Computed values

We ran PBE on a (11-20) slab of Ba2RbPCl2 [P-6m2] (4.5 Å thick film) (remark: doubtful: it includes the strain energy of another functional's geometry) and found that its surface energy is 0.3 J/m2.

When ordered Al0.5Ga0.5P [Cm] is calculated with PBEsol (remark: doubtful), the electron effective mass is 0.24 m_e.